Compound, Case, Method, Remark, ΔBE of Zn 2p3/2 vs. 2-fold C-coordinated Zn in gas-phase Zn(C2H5)2 [eV]
hydroxylated (0001) surface of wurtzite ZnO with 5.6 bridging OH groups per nm², "Zn atom (in HOZn; bonded to O, and to 2 O of the surface) of the adsorbed product of the step O-ZnEt* + OH → O-Zn(OH)* + Et (earlier: ZnEt2 binds at O-H and loses Et as C2H6), adsorbed at a surface density of 0.92 × 10¹⁴ per cm²", PBEsol ΔSCF on r2SCAN+rVV10 geometries, not checked against measurements; the slab has an unscreened polarization field; the product may have lower forms, -3.43